Computed values

At the HSE06 level, Ga on Hf's site next to Ta on Hf's site in HfZrO4 (space group Pc) (polar orthorhombic phase, Hf and Zr in alternate (001) planes, charge +1, spin 1/2, about C1 symmetry, nucleus: Ta with 7 O at 1.92 to 2.27 Å, part of the defect, 4.22 Å from the atom with the most spin) (remark: a lower, rearranged state exists) shows a Voronoi spin population of the atom of 0.000 electrons. At the LAK on r2SCAN geometries level, an O atom (bonded to 1 In, 1 Ga and 1 Zn at 1.81 to 2.02 Å) in In-Ga-Zn oxide (amorphous, 1:1:2 metal atomic ratio) (defect-free, melt-quenched sample 8) (remark: such values missed their lab check; a learned potential made the glass) shows a ¹⁷O quadrupole coupling constant (C_Q) of 4.94 MHz. According to G0W0@ωB97X-D3(BJ)//ωB97X-D3(BJ), gaseous PbH2 (name: lead dihydride) has an IE of occupied level 1, numbered from the top with degenerate levels merged of 9.0 eV. According to PBEsol on HSE06 geometries, Al on Zr's site next to Si on Zr's site in monoclinic ZrO2 (space group P21/c) (charge 0, spin 1/2, about C1 symmetry, nucleus: Zr with 7 O at 2.07 to 2.22 Å, 2.22 Å from the atom with the most spin) (remark: a lower, rearranged state exists; the isotropic part lacks core polarization) has an axial hyperfine parameter b of ⁹¹Zr (defined by A∥ = a + 2b) of 0.47 MHz. According to r²SCAN, interstitial H in CaF2 (space group Fm-3m) (net spin 1 μB at charge 0 and 0 μB at charge -1) (remark: one charge is never the lowest (negative U); such values missed their lab check) has a Franck–Condon shift d_FC in charge state 0, from the geometry of charge state -1 of 2.06 eV, a Huang-Rhys parameter for charge state 0, from the relaxed geometry of charge state -1 of 46, an effective mode energy in charge state 0, one-dimensional 0/-1 configuration coordinate of 41 meV, a Franck–Condon shift d_FC in charge state -1, from the geometry of charge state 0 of 2.04 eV, a Huang-Rhys parameter for charge state -1, from the relaxed geometry of charge state 0 of 45 and an effective mode energy in charge state -1, one-dimensional 0/-1 configuration coordinate of 41 meV. According to ωB97M-V//r2SCAN+rVV10, the reaction GeH4(g) → GeH3* + H* (dissociative adsorption) at two neighbouring atoms of a step's edge (bare C and bare C) on stepped 4H-SiC(0001) surface with bilayer steps, H-terminated except at the reaction site (in-plane supercell area 2.62 nm²) (remark: not checked against measurements) has a reactant adsorption energy (negative if bound) of -0.28 eV and an E(product) − E(separated reactants) of -4.13 eV. At the r2SCAN molecular dynamics level, one impact of a neutral 25 eV Xe atom on fluorinated monoclinic HfO2(-111) at a coverage of 18.3 F nm⁻² (θ = 0°, impact point 0.1 Å from the uppermost Hf atom, impact parameter 0.54 Å to an F at +1.8 Å and 0.10 Å to an Hf at 0 Å relative to the top, T_s = 0 K, depth positive below the highest host atom, negative above) (remark: the total energy wasn't well conserved; one trajectory, not a mean) shows a potential energy change at 1.3 fs of -0.01 eV, a potential energy change at 11.6 fs of 0.07 eV, a potential energy change at 22.3 fs of 0.94 eV, a potential energy change at 33.2 fs of 4.24 eV, a potential energy change at 47.1 fs of 4.01 eV and a potential energy change at 63.7 fs of 7.76 eV. According to HSE06-D3(BJ)//r2SCAN+rVV10, the etch step HBr(g) → Br (on 1 Al) + H (on 1 O), with the surface's O-Al and O-Al parted (HBr splitting its H-Br bond, starting over Al and O) on amorphous Al2O3 with 7.2 F per nm² (1.11 nm² cell) (remark: one patch of a glass that a learned potential made; the surface is metastable, as it has a lower form) has a calculated gap between the highest occupied and lowest unoccupied levels of the thin slab before reaction, including surface states of 5.53 eV, a HOMO level of the slab before the etch step (E_vac = 0) of -9.28 eV, a vacuum-aligned LUMO level of the starting slab of -3.74 eV and a calculated thin-slab band gap including surface states at the transition state of 5.31 eV. According to r²SCAN, the C–Sn complex (C_{O}–Sn_{In}) in bixbyite In2O3 (most favourable atomic arrangement for each defect charge) (remark: not checked against measurements) has a relaxation volume of the defect with charge 0 of 3.4 Å3. At the HSE06-D3(BJ) level, the band of the O-H stretch of hydrogen-bonded OH bonded to Hf and Si (one mode per cell) at the reacting site after the step O-HfCl3* + H2 → O-HfHCl2* + HCl (earlier: HfCl4 binds at O-H and loses Cl as HCl) on (101)-oriented alpha-cristobalite SiO2 with 4.9 Q3 Si-OH surface sites per nm² (1.6 nm² per periodic cell) (remark: the product may have lower forms) shows an average bond length for the stretching mode of 0.971 Å. At the optB86b-vdW level, a bilayer of WSiGeN4 (N-Si-N-W-N-Ge-N from the bottom) on MoSi2N4 in AbBcBbA BcCaCcB stacking (stacking sequence read from the bottom up, capital letters denote anions, lattice-matched by strain) (remark: not checked against measurements) shows a calculated band gap E_g of 1.48 eV. According to r²SCAN, an O atom (bonded to 1 In and 3 Ga; 3.15 Å from the defect) at an O vacancy with one H 3.6 Å away (charge -1; as H on metal; the missing O was bonded to 1 In and 2 Ga; the metals nearest to the vacant site are In at 1.5 Å, Ga at 1.7 Å, In at 2.5 Å, Ga at 3.0 Å and Ga at 3.3 Å) in amorphous ternary oxide containing indium and gallium in a mole ratio of 1 to 2 (remark: such values missed their lab check; a learned potential made the glass; metals trap two of the electrons, and in HSE06 such forms are almost never as stable as charge +1) has a ¹⁷O quadrupole coupling constant (C_Q) of -1.07 MHz and an electric field gradient asymmetry parameter of 0.54. According to r2SCAN with semicore states, an O atom (bonded to 3 Ga at 1.82 to 1.96 Å) in amorphous ternary oxide containing gallium and zinc in a mole ratio of 2 to 1 (defect-free, melt-quenched sample 3) (remark: such values missed their lab check; a learned potential made the glass) has a ¹⁷O quadrupole coupling constant (C_Q) of 3.58 MHz. According to HSE06 ΔSCF on r2SCAN geometries, the metal atom (of those within 4 Å) whose 1s level changes most at an O vacancy (charge +2) in low-density amorphous InGaZnO4 (5.24 g/cm³) (remark: not checked against measurements; a learned potential made the glass; some sites include a lasting rearrangement of the glass) has a site-to-site variation (1σ) in the Ga 2p core-level shift across the 8 sites where the atom in question is Ga of 0.77 eV. At the PBEsol on HSE06 geometries level, the B–B complex (B_{Al}–B_{Al}) in AlN (charge +1, spin 1/2, about C1 symmetry, nucleus: Al with 4 N at 1.85 to 1.96 Å, 1.96 Å from the atom with the most spin) (remark: the isotropic part lacks core polarization) shows an isotropic ²⁷Al HFCC of -20.3 MHz and a b(²⁷Al) = (A_∥ − A_iso)/2 of 0.88 MHz. According to LC-ωPBE-D3(BJ)/SMD//B3LYP-D4, OH⁻-induced splitting of Al(NH2)2(NH3)-NHAl(NH2)2(NH3) (AlN model cluster) at its Al–N bond under aqueous conditions (1 M etchant, +3 explicit H2O, hydrolytic cleavage) (remark: this method missed its lab check; a structure keeps a stray imaginary mode; includes the metal's uptake of water; the metal may hold too few waters; forms with a further bridge, which can be much lower, were left out) has a Gibbs energy change ΔG for forming the prereaction complex from the separated reactants at 25 °C of -121.8 kJ/mol. At the PBEsol on HSE06 geometries level, the N–Zn complex (N_{O}–Zn_{Ga}) in β-Ga2O3 (charge +2, spin 1, on the Ga site with 4 O at a mean 1.84 Å and the O site with 3 Ga at a mean 1.91 Å, about C1 symmetry, nucleus: Ga with 5 O at 1.89 to 2.04 Å, 2.44 Å from the atom with the most spin) (remark: the ground state is unsure) shows a nuclear quadrupole coupling constant (NQCC) of gallium-69 of 21.6 MHz and a Voronoi spin population of the atom of 0.023 electrons. According to r2SCAN + T-matrix and Boltzmann transport, Mn incorporated on the Ga sublattice in GaN (orientation-averaged, defect charge +2, spin moment 2 μ_B, concentration 1·10²⁰ cm⁻³, neglecting scattering by free electrons and holes) (remark: this method missed its lab check on dopants that give free carriers; the defect's scattering is probably a little low; leaves out scattering by the defect's spin or reorientation; the change in the bonds probably reaches beyond the atoms calculated) has a relative reduction in κ_ph (300 K) of 35 % and an excess thermal resistivity at 300 K of 2.2 m K/kW. According to PBE0-D3(BJ)//ωB97X-D3(BJ), the post-reaction complex of the ligand exchange MoO2Br2 + Ga(CH3)3 → MoO2(CH3)Br + Ga(CH3)2Br in the gas phase (total electron spin 0) (remark: not checked against measurements) has a 298 K enthalpy referenced to the isolated reactants of -96.2 kJ/mol. At the r²SCAN level, Ti incorporated on the Ga sublattice in ordered Ga0.75Al0.25P (space group #215) (alloy with an ordered atomic arrangement) shows a Ti–P nearest-neighbour bond length for charge +1 of 2.40 Å, a titanium displacement from the lattice site in the +1 charge state of 0.02 Å, a Ti–P nearest-neighbour bond length for charge 0 of 2.43 Å, a titanium displacement from the lattice site in the 0 charge state of 0.02 Å, a Ti–P nearest-neighbour bond length for charge -1 of 2.45 Å and a titanium displacement from the lattice site in the -1 charge state of 0.01 Å. At the rev-vdW-DF2 level, AlH3(N(CH3)3) adsorbed on Al/Rh-terminated RhAl(110) precovered with 5.9 Cl per nm² (slab cell with a surface area of 1.01 nm²) (remark: the layer rearranges into a higher form than its reference, and a lower one may exist) shows a net Bader charge of the adsorbate of 0.62 e, a work function change upon adsorption, ΔΦ of -1.63 eV and a highest harmonic wavenumber of the adsorbate of 3049 1/cm. According to r2SCAN+rVV10, the reaction SiCl4(g) → SiCl3* + Cl* (dissociative adsorption; SiCl3 goes to the Si rest atom and Cl to the Si adatom) at an adatom and the nearest rest atom (bare Si and bare Si) on clean Si(111)-2×2 adatom model (A_cell = 1.54 nm²) has a length of the new Si-Si bond in the product of 2.34 Å and a length of the newly formed Cl–Si bond in the product of 2.07 Å. According to B3LYP-D4/C-PCM, aqueous H2O2 oxidation of the Si–H bond in the SiGe model cluster SiH(GeH3)(OH)–H (3 extra explicit H2O, [etchant] = 1 M, multistep oxidation pathway) (remark: this method missed its lab check) has a ΔG(lower → upper point) at T = 25 °C using the barrier-determining pair from ωB97M-V of 113.5 kJ/mol. At the ωB97M-V/SMD//B3LYP-D4 with 12 explicit outer waters plus a DLPNO-CCSD(T) correction found without them level, the reaction [Au(NH2OH)(H2O)]⁺ + NH2OH ⇌ [Au(NH2OH)2]⁺ + H2O in aqueous solution (ligand, in any protonation state: hydroxylamine) (remark: the same calculation in ωB97M-V/SMD missed its lab check; the method's mean absolute error on like measurements is 2.3 log units) shows a log10 of the association constant at 25 °C of 8.3.